{"compound": "Pb7Se3Te4", "space_group": "R-3m, rhombohedral", "system": "29% unlike-species pairs, R-3m ordering", "method": "DFT-r2SCAN", "ρ [g cm⁻³]": 8.028, "average nearest-neighbour interatomic distance [angstrom]": 3.171, "unit cell dimension a [angstrom]": 4.513, "c-axis lattice parameter [angstrom]": 77.31}
{"compound": "ZnPbHg6Se8", "space_group": "Pm, monoclinic", "method": "PET-OMat-S (machine-learned potential)", "Voigt–Reuss–Hill shear modulus [GPa]": 10.31, "E_Hill [GPa]": 28.47, "Voigt-Reuss-Hill Poisson ratio ν_VRH": 0.381, "polycrystalline longitudinal elastic wave velocity vl [km s⁻¹]": 2.751, "transverse sound velocity vt of the polycrystalline aggregate [km s⁻¹]": 1.207, "Debye temperature from elastic constants [K]": 129.3}
{"compound": "RbK5As2", "space_group": "P3m1", "method": "DFT-r2SCAN", "remark": "without LO-TO splitting", "ω_max(Γ) [cm⁻¹]": 140}
{"compound": "CrFe4Ni3", "space_group": "C2", "method": "DFT-r2SCAN", "remark": "doubtful", "density of states N(E) averaged over approximately EF ± 0.2 eV [states/eV per atom]": 0.805, "spin polarization near the Fermi level [%]": -55.22, "maximum spin magnetic moment on a single atom [Bohr magnetons]": 3.059}
{"compound": "Ru7Pt", "space_group": "Fmm2, orthorhombic", "method": "PET-OMat-S (machine-learned potential)", "formation energy from the elements [eV per atom]": 0.02}
{"compound": "Cu2Al5", "space_group": "R-3m", "system": "+1.6% biaxial strain in the (0001) plane", "method": "DFT-PBEsol", "average volume per atom [Å^3/atom]": 14.9}
{"compound": "La3Y5ScGa6", "space_group": "F222, orthorhombic", "method": "DFT-PBEsol", "formation energy from the elements [eV per atom]": -0.45}
{"compound": "KCuC2N2", "space_group": "R-3m", "method": "DFT-HSE06", "formation energy from the elements [eV per atom]": -0.10}
{"compound": "SrCaLa2CoTe2O12", "space_group": "R3", "method": "r2SCAN+rVV10", "average volume per atom [Å^3/atom]": 12.7}
{"compound": "strontium nickel niobate", "space_group": "P-3m1, trigonal", "method": "DFT-r2SCAN", "average volume per atom [Å^3/atom]": 12.7}
{"compound": "TaRuCoGa", "space_group": "F-43m", "system": "-1% biaxial strain in the (111) plane", "method": "HISS", "calculated energy band gap [eV]": 0.00}
{"compound": "Co2BiO6", "space_group": "P-31m, trigonal", "method": "DFT-PBEsol", "average volume per atom [Å^3/atom]": 10.7}